Calculated properties

At the r2SCAN meta-GGA level, Y3ScO6 (R-3) shows a volume of 14.1 Å³ per atom. At the r2SCAN meta-GGA level, TiW7 (P4/mmm) shows a smallest cell that fits AlN(0001) within 2% of 134 Å² and a strain at the best simple match to AlN(0001) of 14.9 %. At the r²SCAN+rVV10 with HSE06 band edges level, layered hexagonal MgMoN2(0001) on a trigonal MgBe2N2(0001) substrate shows a valence offset (film less substrate) of 2.69 eV and a conduction offset (film less substrate) of -1.45 eV. At the r²SCAN+rVV10 with HSE06 band edges level, cubic ThO2(111) on a cubic BaF2(111) substrate shows a valence offset (film less substrate) of 2.56 eV and a conduction offset (film less substrate) of -0.244 eV.